Computed values

Calculations on tetragonal EuCuTeF [P4/nmm] with PBEsol+SOC (remark: doubtful: the gap is so narrow that the bands may be crossed or inverted) yield a calculated VBM–CBM gap of 0.08 eV. Calculations on monoclinic TaPt3Se8 [C2/m] (+1.6% uniaxial strain parallel to [001]) with r2SCAN+D3(BJ) yield a lattice parameter along the a axis of 23.36 Å, a b of 3.660 Å, a lattice constant c of 6.466 Å, a density of 8.714 g/cm3, an average nearest-neighbor distance ⟨dNN⟩ of 2.531 Å and a shortest Ta–neighbor distance in the first coordination shell of 2.581 Å. Calculations on monoclinic scandium dioxide (ScO2) [C2/m] (-1.2% (001) biaxial strain) with r2SCAN+D3(BJ) yield a ΔE vs. the undeformed cell of 3.155 meV/atom and a mean biaxial stress (tension positive) of -4.123 GPa. With MACE-MPA-0 (machine-learned potential), we obtain for cubic Sc3AlO [Pm-3m] (+1.5% (111) biaxial strain) a cell volume per atom of 17.4 A^3/atom. With BLYP, we obtain for tetragonal Pt5SnSb [P4/mmm] (P = 3 GPa) a density of states within about 0.2 eV of the Fermi energy of 0.425 states/eV per atom. Calculations on NiO [R-3m] (+0.75% uniaxial strain along [1-100]) with HSE06 yield a highest spin moment of any atom of 1.667 Bohr magnetons. When unstrained NiO (rhombohedral, R-3m) is measured, the ordered moment is 2 μB (for Ni, neutron diffraction). Calculations on ErAgIn [P-62m] with PBEsol yield a cell volume per atom of 23.1 A^3/atom. Calculations on tetragonal RuCu2O5 [I4mm] with rev-vdW-DF2 (remark: doubtful) yield a lattice constant c of 9.069 Å. With r²SCAN, we obtain for orthorhombic HfTa2VO8 [C222] (P = 12 GPa) a lattice parameter along the a axis of 5.558 Å, a b of 9.420 Å, a lattice constant c of 5.564 Å, a density of 8.201 g/cm3, an average nearest-neighbor distance ⟨dNN⟩ of 1.975 Å and a shortest O–neighbor distance in the first coordination shell of 1.943 Å. With PBEsol, we obtain for monoclinic BaLaFeSnO6 [Pc] (remark: not the ground state) a modulus of rigidity (Hill average) of 68.31 GPa, a Hill Young's modulus EH of 178.8 GPa, a highest spin moment of any atom of 3.862 Bohr magnetons, a νH of 0.308, a longitudinal sound velocity vl (polycrystalline) of 5.961 km/s and an isotropic aggregate VS of 3.138 km/s. Calculations on trigonal VPt2S2Se4 [P3m1] (spin-polarized, FM) with rev-vdW-DF2 yield a cell volume per atom of 19.9 A^3/atom. Calculations on hexagonal CoIn8 [P-62m] with PBEsol yield a cell volume per atom of 22.8 A^3/atom. With PBEsol, we obtain for cubic VPt7 [Fm-3m] a formation energy of -0.21 eV/atom. Calculations on monoclinic Al2Si2O7 [P2_1/m] with mBJ yield a calculated VBM–CBM gap of 6.77 eV. With PET-OMAD-S (machine-learned potential), we obtain for Bi8Te3 [R-3m] (at 8 GPa) a cell volume per atom of 29.4 A^3/atom. With HSE06, we obtain for rhombohedral VMn3Se6 [R-3] (+1.6% (0001) biaxial strain) a calculated VBM–CBM gap of 0.00 eV.